Calculated properties

## CrCo5, (100)-oriented film, about 7 Å thick ({110} on the underlying cubic axes)
LDA results
remark: doubtful
DOS near E_F (about ±0.2 eV): 1.462 states/eV per atom
spin polarization around the Fermi energy: -39.91 %
largest atomic spin magnetic moment: 1.300 Bohr magnetons

## SrCoSi(100) surface [P4/nmm], 5.8 Å film
HSEsol results
DOS near E_F (about ±0.2 eV): 0.540 states/eV per atom

## BaMg2Ag2Ga2(10-11) surface [R-3m], 11.6 Å film
HSE06 results
remark: doubtful
DOS near E_F (about ±0.2 eV): 0.340 states/eV per atom

## CV2, (110)-oriented film, about 7 Å thick, with Ti for the outermost V
HSE06 results
DOS near E_F (about ±0.2 eV): 0.532 states/eV per atom

## Ta5Pt(100) surface [Cmmm], 10.0 Å film
rMS-RPBEl results
DOS near E_F (about ±0.2 eV): 0.990 states/eV per atom

## SrCaAg(010) surface [C2/m], 8.7 Å film
HSE06 results
DOS near E_F (about ±0.2 eV): 0.693 states/eV per atom

## UCuGe [P-6m2]
LDA results
DOS near E_F (about ±0.2 eV): 2.864 states/eV per atom
mean Fermi velocity ⟨v_F⟩: 0.822 10⁵ m/s
spin polarization around the Fermi energy: 66.71 %
largest atomic spin magnetic moment: 1.807 Bohr magnetons

## Sc2As [P4/nmm]
r2SCAN results
DOS near E_F (about ±0.2 eV): 0.743 states/eV per atom

## MoNiB2(010) surface [P21/m], 4.5 Å film
PBEsol results
DOS near E_F (about ±0.2 eV): 0.729 states/eV per atom

## ZrCoGe(001) surface [Pnma], 14.3 Å film
SOGGA results
DOS near E_F (about ±0.2 eV): 0.889 states/eV per atom

## L12 Pt3Sn(111) surface, 6.9 Å film
HSE06 results
DOS near E_F (about ±0.2 eV): 0.634 states/eV per atom

## Ca4Al2N, (110) film, about 8 Å thick (on the ordered crystal's own axes), with Ba for the outermost Ca
HSE06 results
DOS near E_F (about ±0.2 eV): 0.320 states/eV per atom